{"compound": "the reaction cyclo[C(CHCH3)CHCHCHCH]* → cyclo[C(CHCH3)CCHCHCH]* + H* on Ni/Si-terminated NiSi(111)", "method": "harmonic transition-state theory on RPBE//rev-vdW-DF2", "remark": "the surface itself rearranges", "log10 of the forward rate constant in s⁻¹ (200 °C)": -6.0, "log10 of the forward rate constant in s⁻¹ (300 °C)": -2.9, "log10 of the forward rate constant in s⁻¹ (400 °C)": -0.7, "log10 of the backward rate constant in s⁻¹ (300 °C, per site at unit coverages)": -5.3, "log10 of the reaction probability per collision from the gas (300 °C)": -13.9}
{"compound": "(0001) face of beta-Si3N4 carrying 6.0 NH2 and 6.0 NH groups per square nanometer", "system": "etch step (*N)2(*NH)SiF + H2O(g) → (*N)2SiF(OH)···*NH2 (H2O adding across the Si-N back bond (to *NH); biaxially strained by +4%), 1.62 nm² surface cell", "method": "r²SCAN+rVV10", "remark": "charges from the smooth valence density", "Bader charge of the reacting Si atom at the transition state [e]": 3.13, "Bader charge of the reacting N atom at the transition state [e]": -1.91, "Bader charge of the reacting O atom at the transition state [e]": -1.41, "Bader charge of the reacting H atom at the transition state [e]": 0.58}
{"compound": "neutral Mg atom interacting with a neutral Nb atom in vacuum", "system": "vs. Ecm, classical scattering on the repulsive part of V(r), lowest state found", "method": "scalar-relativistic Hartree-Fock", "remark": "not checked against measurements", "momentum-transfer cross section (at 100 eV) [Å²]": 3.77, "momentum-transfer cross section (at 300 eV) [Å²]": 2.08, "momentum-transfer cross section (at 1000 eV) [Å²]": 1.00, "momentum-transfer cross section (at 3000 eV) [Å²]": 0.469}
{"compound": "a-InGaZnO (In:Ga:Zn = 2:1:1)", "system": "Zn atom (bonded to 4 O; 3.56 Å from the defect) at an O vacancy (charge +2; the missing O was bonded to 2 In, 1 Ga and 1 Zn; nearest metals Zn at 2.2 Å, Ga at 2.4 Å, In at 2.4 Å, In at 2.6 Å and Zn at 3.5 Å)", "method": "HSE06 on r²SCAN geometries", "remark": "such values missed their lab check; a learned potential made the glass", "quadrupole coupling C_Q of ⁶⁷Zn [MHz]": -20.0}
{"compound": "bare Ru(0001) surface", "system": "reaction [C2F3O2]* + Ru(EtCp)2 → EtCp* + [C2F3O2]Ru(EtCp)* (Ru(EtCp)2 = bis(ethylcyclopentadienyl)ruthenium) at a full inhibitor layer of CF3COOH (bound by CF3COOH → C2O2F3* + ½ H2; 6.3 per nm²), 1.57 nm² supercell", "method": "optB88-vdW//r²SCAN+rVV10", "remark": "not checked against measurements; a structure isn't fully relaxed; a surface atom is drawn up, over an unknown barrier; from a constrained structure, not a true saddle; its electronic state is in doubt", "transition-state energy (relative to the separated reactants) [eV]": 8.50, "activation barrier (from the adsorbed state) [eV]": 9.58}
{"compound": "diamond cubic silicon", "system": "Nb interstitial (Nb_i), overall spin moment 2 μB when the defect charge is +1, 1 μB when it is 0", "lab value": "Si (Fd-3m): defect level above the valence band 0.62 eV (for Nb, donor, interstitial), defect level below the conduction band 0.62 eV (single crystal, for Nb, donor, interstitial, DLTS)", "method": "DD-r²SCAN", "transition level above valence band (+1/0) [eV]": 0.56, "transition level below conduction band (+1/0) [eV]": 0.59}
{"compound": "Pca2_1 ZrO2 (001) slab in vacuum (8 cation layers)", "system": "polar direction c, 27 Å² surface cell with 1 H⁺ attached to the negative face and 1 OH⁻ to the positive face", "method": "LDA on r²SCAN+rVV10 geometries", "remark": "not checked against measurements", "surface energy (mean of both faces, relative to the crystal and free H2O at 0 K) [J/m2]": 1.3, "energy relative to the bulk monoclinic (P21/c) phase and free H2O at 0 K [meV per cation]": 303.0, "energy of the crystal that it was cut from relative to the bulk monoclinic (P21/c) phase [meV per cation]": 40.1}
{"compound": "orthorhombic HfAl", "space_group": "Cmcm", "system": "N interstitial (N_i)", "method": "LAK + defect scattering theory", "remark": "not checked against measurements", "residual resistivity in the dilute limit (averaged over directions) [μΩ cm per at.%]": 16.2}
{"compound": "3C-silicon carbide", "space_group": "F-43m", "system": "O replacing C (OC), 3C polytype, charge +1, spin 1/2, about Td symmetry, nucleus: C with 4 Si at 1.89 Å, 5.53 Å from the atom with the most spin, mean of 8 alike", "method": "DD-PBE0 on HSE06 geometries", "remark": "the cell is far too small for this state", "isotropic ¹³C hyperfine coupling a [MHz]": 13.5, "axial ¹³C hyperfine coupling b (A∥ = a + 2b) [MHz]": 0.01, "net spin on the atom (in its Voronoi cell) [electrons]": 0.002}
{"compound": "near-interface N dangling bond back-bonded to two Ga and one Al for SiO2 on polar Al0.25Ga0.75N faces", "system": "N-face Al0.25Ga0.75N(000-1)/SiO2, interface no. 2, 1.1 Å on the Al0.25Ga0.75N side", "method": "HSE", "remark": "one site in one model; shallow levels aren't counted", "stable charge with the Fermi level at the VBM of Al0.25Ga0.75N [e]": 0.00, "stable charge with the Fermi level at the CBM of Al0.25Ga0.75N [e]": -1}
{"compound": "NbAs", "space_group": "I41md", "system": "free-standing 0.43 nm diameter [110] nanowire, 4 atoms per repeat, as Nb2As2", "method": "PBEsol on rescaled r²SCAN geometries", "density of states at the Fermi level [states/(eV atom)]": 0.568}
{"compound": "first transition state in the aqueous cleavage of the Ge-H bond of GeH(GeH3)2-H (a cluster model of germanium) by water (helped by ethylenediamine)", "system": "3 further explicit waters, etchant at 1 mol/L, associative path; at this point: Ge-O forms", "method": "B3LYP-D4/C-PCM", "Ge-H distance (bond to the leaving group) [Å]": 1.539, "magnitude of the imaginary frequency [cm-1]": 100, "Ge-O distance (forming bond) [Å]": 2.347, "angle between the forming bond and the bond to the leaving group [degrees]": 80}
{"compound": "monoclinic Al7BN8", "space_group": "Cm", "system": "Ti replacing Al (TiAl), ordered-alloy cell, site 4b, N coordination number 4, mean interatomic distance to these N atoms 1.90 Å", "method": "r²SCAN", "remark": "the spin is unsure", "unpaired electrons (charge +1)": 0.0, "unpaired electrons (charge 0)": 1, "unpaired electrons (charge -2)": 1, "local moment on the Ti atom (charge 0, in its PAW sphere) [μB]": 0.70, "local moment on the Ti atom (charge -2, in its PAW sphere) [μB]": 0.72}
{"compound": "amorphous form of InGaZnO4", "system": "Zn atom (bonded to 5 O and 1 H; to 6 O without the defect; 2.02 Å from the defect) at an O vacancy holding one H (charge -1; as H on metal; the missing O was bonded to 1 In, 2 Ga and 1 Zn; nearest metals Ga at 2.0 Å, Zn at 2.0 Å, Ga at 2.2 Å, In at 2.4 Å and Zn at 3.3 Å)", "method": "LAK on r²SCAN geometries", "remark": "such values missed their lab check; a learned potential made the glass; it may ionize in a larger cell; metals trap two of the electrons, and in HSE06 such forms are almost never as stable as charge +1", "quadrupole coupling C_Q of ⁶⁷Zn [MHz]": -11.4}
{"compound": "a-SiO2 slab with 4.1 surface OH per nm²", "system": "reaction O-[C3H9Si]* + InCp → O-In* + [C3H9Si]C5H5 (InCp = (cyclopentadienyl)indium) at a full inhibitor layer of (dimethylamino)trimethylsilane (bound by SiMe3(NMe2) + H* → SiC3H9* + C2H7N; 2.8 per nm²), 1.45 nm² supercell", "method": "r²SCAN+rVV10", "remark": "one patch of a glass that a learned potential made; the slab has a lower form", "reacting Si-C distance at the transition state [Å]": 2.16, "reacting In-O distance at the transition state [Å]": 2.36, "reacting Si-O distance at the transition state [Å]": 2.14, "reacting In-C distance at the transition state (shortest of 5) [Å]": 2.75, "reacting In-C distance at the transition state (longest of 5) [Å]": 3.41}
{"compound": "2H-tungsten diselenide", "system": "Al replacing W (AlW)", "method": "r²SCAN+rVV10 with HSE06 band edges", "remark": "the carriers may be the host's own; this method missed its lab check on levels", "zero phonon line (electron capture at charge 0) [eV]": 0.94, "relaxation energy (electron capture at charge 0) [eV]": 0.07, "emission width at 300 K (electron capture at charge 0) [eV]": 0.14}